First-principles data

Task: estimate the LAK on r2SCAN geometries result for an O atom (bonded to 2 Ga and 1 Zn; to 1 In, 2 Ga and 1 Zn without the defect; 2.53 Å from the defect) at interstitial H (charge -1; as a hydroxyl; nearest metals Zn at 2.4 Å, Ga at 2.5 Å, In at 2.5 Å, In at 2.8 Å and Ga at 3.2 Å) in low-density a-InGaZnO4 (ρ = 5.53 g/cm³) (remark: such values missed their lab check; a learned potential made the glass; metals trap two of the electrons, and in HSE06 such forms are almost never as stable as charge +1; includes a lasting rearrangement of the glass).
Answer: ¹⁷O NMR quadrupolar coupling parameter C_Q 4.82 MHz